Computed values

r2SCAN gives KAl(SO4)2 (C2/m) an average atomic basin volume of potassium from Bader analysis of 19.8 Å³, an average atomic basin volume of aluminum from Bader analysis of 3.2 Å³, an average atomic basin volume of sulfur from Bader analysis of 3.4 Å³ and an average atomic basin volume of oxygen from Bader analysis of 15.3 Å³. r2SCAN predicts that BaMg2PtGa (I4mm) has a barium 5p occupation number per atom of 6.0, an E_F-referenced center of mass of the occupied Ba 5p partial DOS of -13.60 eV, a platinum 5d occupation number per atom of 9.4, an E_F-referenced center of mass of the occupied Pt 5d partial DOS of -3.05 eV, a gallium 4s occupation number per atom of 1.7 and an E_F-referenced center of mass of the occupied Ga 4s partial DOS of -6.09 eV. r²SCAN+rVV10 predicts that La6GeAs2Te3 (C2/m) has a ρλ figure of merit along the worst transport axis of 31.2 ×10⁻¹⁶ Ω m². r²SCAN+rVV10 gives CaPt4Bi12 (Im-3) an imaginary part of the interband dielectric function at 0.5 eV of 106, an imaginary part of the interband dielectric function at 0.75 eV of 53, an imaginary part of the interband dielectric function at 1 eV of 31, an imaginary part of the interband dielectric function at 1.25 eV of 38, an imaginary part of the interband dielectric function at 1.5 eV of 36 and an imaginary part of the interband dielectric function at 2 eV of 24. r2SCAN gives Sr2Pd6GaP (R-3m) a Bader partial charge averaged over Sr sites of 1.45 e, a Bader partial charge averaged over Pd sites of -0.52 e, a Bader partial charge averaged over Ga sites of 0.38 e and a Bader partial charge averaged over P sites of -0.17 e. r2SCAN predicts that Sc4Ag3Au (P4/mmm) has a formation enthalpy of -0.4 eV atom⁻¹. r2SCAN gives Cu2NiS3 (Imm2) a density of electronic states at ε_F of 0.69 per eV per atom. r2SCAN predicts that AgMnIO6 (P312) has a magnetization M of 0.0 μB per atom. r²SCAN+rVV10 predicts that CsLiTeBr6 (P312) has an ab-plane effective electron mass of 3.4 m_0 and an electron m* (∥ c) of 2.6 m_0. r²SCAN+rVV10 gives CsAuSe2 (Cmcm) an average atomic basin volume of cesium from Bader analysis of 39.9 Å³, an average atomic basin volume of gold from Bader analysis of 26.3 Å³ and an average atomic basin volume of selenium from Bader analysis of 37.0 Å³. r²SCAN+rVV10 gives C12H10N2 (Pc) a d_NN(C–H) of 1.08 Å, a d_NN(C–N) of 1.33 Å and a d_NN(C–C) of 1.35 Å. r2SCAN predicts that La12InSn3 (P4/mmm) has an electric field gradient V_zz at In of -0.34 ×10²¹ V/m², an asymmetry parameter of the electric field gradient at In of 0.00, an abs(C_Q) for In of 6.39 MHz and a max. NQR freq. (In) of 1.06 MHz. r²SCAN+rVV10 predicts that Ba2Zn2P3 (C2/m) has an effective mass of holes in the b direction of 0.27 m_0, a m* of holes at 7° from the normal to (001) of 0.60 m_0 and a hole effective mass at 7 degrees from the crystallographic a direction of 20 m_0. r2SCAN gives Na2MgInF7 (Pnma) a modulus of hydrostatic compression of 56.6 GPa. r2SCAN gives CeMgGa (P-62m) a density of electronic states at ε_F of 0.14 per eV per atom. r2SCAN predicts that Sc8As3PS3 (R-3m) has a modulus of elasticity in shear of 59.5 GPa, a modulus of elasticity in tension of 146 GPa, a Poisson coefficient of 0.22, a density ρ of 3.94 g/cm³, a modulus of hydrostatic compression of 87.6 GPa and an A_U of 0.35.